B3LYP-D4/C-PCM run on first intermediate in the aqueous cleavage of the Al-O bond of Al(OH)2(H2O)-OSi(OH)3 (a cluster model of a silicate of Al) by oxalic acid, 3 further explicit waters, etchant at 1 mol/L, a path on which the metal first binds the new group; at this point: with the bond whole and a new group other than water on the metal finished: d(Al–O) for the bond to the leaving group = 1.764 Å
r2SCAN-D4/SMD//B3LYP-D4 run on the aqueous cleavage of the Si-O bond of SiH2(OSiH3)-OSiH3 (a cluster model of hydrogen silsesquioxane) by acid hydrolysis with H3O⁺, 3 further explicit waters, etchant at 1 mol/L, associative path (remark: this method missed its lab check; probably too high, as the hydronium must stay beside the bond) finished: Gibbs free energy of the reactant complex relative to the separated reactants at 25 °C = 39.7 kJ mol⁻¹, Gibbs energy of activation for TS1 measured from the separated reactants (Si-O formation and H transfer, 25 °C) = 76.6 kJ mol⁻¹, ΔG(INT) vs. separated reactants (adduct, 25 °C) = 72.1 kJ mol⁻¹, ΔG(TS2, Si–O cleavage + H transfer) vs. separated reactants at 25 °C = 77.3 kJ mol⁻¹, G(product complex) − G(separated reactants) at 25 °C = 45.8 kJ mol⁻¹